Calculated properties

Task: estimate the DFT-PBEsol result for Ni/Zr(0001) (single adatom, B step, triangular microfacet) (remark: the adatom is metastable, as it's lower once it enters or rearranges the surface).
Answer: distance to the nearest Zr atom (at the step's foot) 2.41 Å and magnitude of its Hirshfeld spin moment (at the step's foot) 0.00 μB

Task: estimate the r²SCAN+rVV10 result for a single F atom adsorbed on clean ZrN(100) (remark: the program warned about an electronic state).
Answer: distance to the nearest Zr atom (at its lowest site) 1.96 Å, height above the clean surface's outermost atom (at its lowest site) 2.11 Å, Bader charge (at its lowest site) -0.76 e and magnitude of its Hirshfeld spin moment (at its lowest site) 0.00 μB